Simulation summary

According to HSE06@PBE, Rb2ZrCl6 in Fm-3m (on the lattice of Cs2ZrCl6) has a calculated band gap of 5.39 eV. According to r²SCAN, tetragonal Ba2TiSnO6 in P4/mmm has a calculated band gap of 2.26 eV. At the GGA-PBE level, tetragonal CsFe2SiAs in I4mm (no spin) (remark: doubtful: it includes the strain energy of another functional's geometry) shows a ΔE relative to the FM-initialized calculation of 54.18 meV per Fe atom. According to PBE0@PBE, orthorhombic CsKCl2 in Cmcm (on the lattice of CsAgCl2) has a calculated lowest direct bandgap of 6.918 eV.